First-principles data

titanium substituted for silicon at the (113) twin boundary in C54-structured TiSi2, one antisite atom per 0.72 nm², with a the shortest axis and c the longest by r2SCAN meta-GGA (remark: not checked against measurements) -> energy change on moving the solute from a substitutional site in bulk TiSi2 to the most stable segregation site -1.84 eV